1. GaMe3 adsorbed on TiN(111), with a full layer of F in the places of the next N, adsorbed without dissociation, 1.08/nm²: r2SCAN+rVV10 (remark: not checked against measurements; an idealized termination) energy of adsorption, negative when adsorption is favorable -0.48 eV
2. bare monoclinic WO3(001), ordered monolayer of the carboxylic acid C7HF5O2 (R-COOH → RCOO* + H*, R = pentafluorophenyl, H* on a surface anion): rev-vdW-DF2 (remark: this kind of calculation missed its lab check; at one density or more, protons moved, so the layer isn't quite the equation's product) grafting density σ with the lower energy per molecule (tested at 1.84 and 3.69) 1.84 molecules/nm²
3. initially bare wurtzite ZnO(10-10), after adsorbing 6.0 H per nm², reaction 1/2 H2(g) → H(surface), 1.34 nm² cell: r2SCAN+rVV10 (remark: not checked against measurements) mean reaction energy between zero coverage and this coverage -0.34 eV, mean reaction energy between 4.5 nm⁻² and this coverage -0.33 eV
4. scission of surface-bound AlH(CH₃)Cl into surface-bound AlHCl and CH₃ on the Al/Ru termination of RuAl(110): RPBE//rev-vdW-DF2 (remark: only an estimate, as no saddle converged) energy barrier for the surface reaction from the adsorbed initial state 0.25 eV, transition-state level on the energy profile, with the gas-phase reactant as zero -1.86 eV
5. F/NH-terminated β-Si₃N₄(0001) (6.0 F/nm², 6.0 NH/nm²), etch step (*N)2(*NH)SiF + HF(g) + NH3(g) → (*N)(*NH)SiF2 + *NH + NH3(g) (HF breaking the Si-N back bond (to *N), with NH3 as the proton's relay), 1.50 nm² supercell: r2SCAN+rVV10 (remark: one edge is a state of the slab's back) computed thin-slab bandgap (before the etch step, surface states included) 4.59 eV
6. Sc on Hf's site near the interface of monoclinic HfO2(001) on amorphous SiO2, 1.1 Å into the monoclinic HfO2 from interface 2, at a site bonded to 7 O: HSE06 (remark: one site in one model; involves a charge at which the stack's own anions bond to each other; this method missed its lab check; includes rebonding) ΔQ between the relaxed geometries of charge states +1 and -1 9.7 amu^½ Å
7. CHCHCCHCHCO* → CHCHCCHCH* + CO* on Rh(100): harmonic transition-state theory on optB88-vdW//rev-vdW-DF2 (remark: the same calculation in rev-vdW-DF2 missed its lab check on barriers) log10 of the forward rate coefficient in s⁻¹ at 200 °C 8.3, log10 of the forward rate coefficient in s⁻¹ at 300 °C 9.3, log10 of the forward rate coefficient in s⁻¹ at 400 °C 10.0, log10 of the reverse rate constant in s⁻¹ at 300 °C, per site at unit coverages 2.3
8. zinc-blende BN, Ti_B center, lowest-energy configuration for each charge state: HSE06 (remark: not checked against measurements) defect relaxation volume in charge state +1 at E_F = E_VBM 11.2 Å^3, relaxation volume ΔV_rel of the +1 charge state, Fermi energy at the conduction band edge 11.8 Å^3, change in formation energy per unit tensile biaxial strain in the (001) plane for charge state +1 with the Fermi level at the valence band maximum -442 meV/%, ∂E_form/∂ε for [110] uniaxial loading with free lateral relaxation, tensile strain positive, charge +1, Fermi energy at the VBM -223 meV/%
9. rutile SnO2 [P42/mnm], Mo on Sn's site, charge 0, spin 1, about C2h symmetry, nucleus: O with 1 Mo at 2.03 Å and 2 Sn at 2.07 to 2.08 Å, 2.03 Å from the atom with the most spin, mean of 2 alike: PBEsol on HSE06 geometries (remark: not a gapped ground state in this method) isotropic ¹⁷O HFCC -0.50 MHz, ¹⁷O anisotropic hfi parameter (A∥ − a)/2 0.92 MHz, oxygen-17 quadrupole coupling constant (QCC) 4.16 MHz, site spin magnetisation (Voronoi-cell integration) 0.048 electrons
10. monoclinic HfO2 [P21/c], Si on Hf's site next to interstitial Cu, charge +1, atom: Si with 5 O at 1.67 to 1.89 Å and 1 Cu at 2.34 Å, part of the defect: r2SCAN ground-state Bader charge of Si 3.11 e
11. an O vacancy near the interface of SiO2 on 4H-SiC(11-20), 3.2 Å into the amorphous SiO2 from interface 1, total charge 0, reaction: Si-Si + H2 → Si-H + H-Si: RPBE + transition-state theory with a kT/h prefactor (remark: one path at one site in one model; may include a change elsewhere in the stack; not checked against measurements) log10(k_forward [s⁻¹]), ZPE included, at 125 °C -20.6, log10(k_forward [s⁻¹]), ZPE included, at 400 °C -6.7, log10 of the reverse-reaction rate per second with zero-point vibrational energy correction, 125 °C -15.6, log10 of the reverse-reaction rate per second with zero-point vibrational energy correction, 400 °C -3.7
12. α-cristobalite SiO2(101) with 4.9 single silanols per nm², etch step H(g) → H (on the site's own Si), with the surface's Si-C parted (the first reaction of H• near the Si-O back bond of (*CH2)2(*O)SiF; CH2 in place of two of the site's O neighbours), 1.63 nm² cell: rev-vdW-DF2//r2SCAN+rVV10 (remark: not checked against measurements) reactant adsorption energy (negative if bound) -0.10 eV, E(product) − E(separated reactants) 0.10 eV